Calculated properties

formula & case & theory & remark & result \\
\hline
(101)-oriented α-cristobalite SiO₂ with 2.4 O–TMS and 2.4 OH surface groups per 100 Å² & band of the antisymmetric C-H stretch of CH3 bonded to Si (4 modes per cell) at the reacting site before the step O-H* + SiMe3(NMe2) → O-SiMe3* + HNMe2, 1.6 nm² cell & PBEsol & one of several forms of this termination & bond length averaged over the stretching bonds 1.103 angstrom \\
hydroxyl-terminated α-Al₂O₃(0001) (15.3 μ-OH/nm²) & band of the Mo-F stretch of F bonded to Mo (the higher in wavenumber of 2 such; one mode per cell) at the reacting site after the step O-H* + MoF6 → O-MoF5* + HF, 1.4 nm² cell & PBEsol & the product may have lower forms & bond length averaged over the stretching bonds 1.872 angstrom \\
Ru(0001) with 0.25 ML of O in hcp hollows, (2×2) & band of the antisymmetric W-F stretch of F bonded to W (one mode per cell) at the reacting site after the step WF6 → WF5* + F*, 1.0 nm² cell & PBEsol & the product may have lower forms & bond length averaged over the stretching bonds 1.837 angstrom \\
pristine Si(001)(2×1) & band of the symmetric Ge-H stretch of GeH2 bonded to Ge (one mode per cell) at the reacting site after the step Ge2H6(g) → Ge2H5* + H* (at neighbouring atoms of two dimers in one row (bare Si and bare Ge)), 2.4 nm² cell & rev-vdW-DF2 & the product may have lower forms & bond length averaged over the stretching bonds 1.539 angstrom \\
hydroxylated monoclinic HfO2(-111), with 2.3 terminal OH and 2.3 bridging OH per nm² & band of the Si-O stretch of O bonded to Hf and Si (one mode per cell) at the reacting site after the step O-H* + SiCl4 → O-SiCl3* + HCl, 1.3 nm² cell & r2SCAN+rVV10 & the product may have lower forms & bond length averaged over the stretching bonds 1.629 angstrom; longitudinal interatomic force constant (Cartesian IFC) of the bond 24.9 eV/Å² \\
amorphous InGaZnO₄ with 6.9 OH/nm² & band of the O-H stretch of hydrogen-bonded OH bonded to Ga and In (one mode per cell) at the reacting site after the step O-H* + O-AlCl2* → (O)2AlCl* + HCl (earlier: AlCl3 monomer binds at O-H and loses Cl as HCl), 1.2 nm² cell & r2SCAN+rVV10 & one small patch, and a learned potential made the glass; other bonds also changed, which the equation doesn't show; the product may have lower forms & bond length averaged over the stretching bonds 1.004 angstrom; longitudinal interatomic force constant (Cartesian IFC) of the bond 31.2 eV/Å²; hydrogen-bonding distance r(H···O) 1.57 angstrom \\
InP(110) (bare) & band of the symmetric N-C stretch of CH3 bonded to N (one mode per cell) at the reacting site after the step SiMe3(NMe2) → SiMe3* + NMe2*, 1.5 nm² cell & PBEsol & the product may have lower forms & bond length averaged over the stretching bonds 1.440 angstrom \\
dimerized Ge(100)-(2×1) slab with one Ge–OH and one Ge–H bond per dimer (all Ge–OH on the same side of the row) & band of the Ge-O stretch of OH bonded to Ge (2 modes per cell) at the reacting site after the step O-H* + HfCl4 → O-HfCl3* + HCl, 1.3 nm² cell & rev-vdW-DF2 & the product may have lower forms & bond length averaged over the stretching bonds 1.840 angstrom \\
β-phase Si₃N₄ (0001) surface with areal densities of 6.0 NH₂/nm² and 6.0 NH/nm² & band of the antisymmetric N-H stretch of NH2 bonded to Hf (one mode per cell) at the reacting site before the step N-Hf(NH2)(NMe2)2* + NH3 → N-Hf(NH2)2(NMe2)* + HNMe2 (earlier: Hf(NMe2)4 binds at N-H and loses NMe2 as HNMe2, then NH3 replaces the grafted group's NMe2 with NH2, releasing HNMe2), 1.5 nm² cell & r2SCAN+rVV10 & - & bond length averaged over the stretching bonds 1.014 angstrom; longitudinal interatomic force constant (Cartesian IFC) of the bond 41.1 eV/Å² \\
adsorbate-free Mo(110) & band of the C-C stretch of CH3 bonded to C (mixed with the C-C stretch of C bonded to three C and Ru; the lower in wavenumber of 2 such; one mode per cell) at the reacting site after the step Ru(dmbd)(CO)3 → Ru(dmbd)(CO)2* + CO* (dmbd = 2,3-dimethylbutadiene), 1.1 nm² cell & PBEsol & the product may have lower forms & bond length averaged over the stretching bonds 1.495 angstrom \\
adsorbate-free Ir(111) & band of the C-H stretch of CH3 bonded to N (the lower in wavenumber of 2 such; 3 modes per cell) at the reacting site after the step Ti(NMe2)4 → Ti(NMe2)3* + NMe2*, 1.0 nm² cell & r2SCAN+rVV10 & the product may have lower forms & bond length averaged over the stretching bonds 1.103 angstrom; longitudinal interatomic force constant (Cartesian IFC) of the bond 26.5 eV/Å² \\
adsorbate-free W(110) & band of the symmetric C-H stretch of CH3 bonded to Si (one mode per cell) at the reacting site after the step SiMe3(NMe2) → SiMe3* + NMe2*, 1.1 nm² cell & r2SCAN+rVV10 & the product may have lower forms & bond length averaged over the stretching bonds 1.096 angstrom; longitudinal interatomic force constant (Cartesian IFC) of the bond 29.7 eV/Å² \\
fluorinated rutile TiO2(110), with 5.2 terminal F and 5.2 bridging F per nm² & band of the symmetric Ti-F stretch of F bonded to two Ti (mixed with the motion of the slab's own bonds; 6 modes per cell), 1.1 nm² cell & rev-vdW-DF2 & one of several forms of this termination & bond length averaged over the stretching bonds 1.984 angstrom \\